Calculated properties

Pd replacing Ir in D019 MoIr3 (1 in 18) was studied in r2SCAN, where its substitution energy E_sub equals 0.8 eV.
A (110)-oriented surface of Mg-Pt-Al compound MgPt2Al (P4/mmm) (6.1 Å film) was studied in optB88-vdW, where its D(E) averaged from about 0.2 eV below to about 0.2 eV above E_F equals 0.428 states/eV per atom.
Within PBEsol, SnGeSi4N8 (Pm) is found to have a static relative permittivity of 10.
A (100)-oriented surface of SrAg2SbAs (P4/nmm) (6.9 Å film) was studied in r2SCAN+SOC (remark: doubtful: it includes the strain energy of another functional's geometry), where its surface energy per unit area equals 0.6 J/m^2.
A (010)-oriented surface of Cd4ZnTe5 (cadmium zinc telluride) (Cm) (4.5 Å film) was studied in N12, where its VBM depth below vacuum equals 5.2 eV.
Within PBEsol, a neutral O monovacancy (site 2 of 3) in ScVP2O8 (C2/m) (36-atom cell) (remark: doubtful) is found to have a calculated largest gap near E_F of 0.745 eV.
Within r2SCAN, Zn substituting for Nb (12-fold site) in Nb5Te4 (I4/m) (1 in 25) is found to have a substitution energy E_sub of 0.3 eV.
A (100) thin film of Ba-Au-Ni-Sn compound BaAuNiSn2 (about 9 Å thick (on the ordered crystal's own axes), with Ge for the outermost Sn) was studied in r2SCAN, where its workfunction equals 3.6 eV.
A neutral Cs vacancy in CsCu4S3 (P4/mmm) (32-atom cell) was studied in r2SCAN, where its average outward relaxation of the first-neighbor shell around the defect equals 0.001 angstrom and its largest displacement magnitude among host-lattice atoms equals 0.035 angstrom.
Within OFR2, Pt substituting for Au in ZrAu (P4/mmm) (1 in 16) is found to have a D(E) averaged from about 0.4 eV below to about 0.4 eV above E_F of 1.010 states/eV per atom.
Within BEEF-vdW, Sn substituting for Se (site 1 of 4) in 4Hc-TaSe2 (P63mc) (1 in 24) (remark: doubtful: it includes the strain energy of another functional's geometry) is found to have a substitution energy E_sub of 2.2 eV.
Within HSE06, the (10-10) surface of Pd4Cu3Ga2 (P-3m1) (14.5 Å film) (remark: doubtful: it includes the strain energy of another functional's geometry) is found to have a surface energy per unit area of 1.5 J/m^2.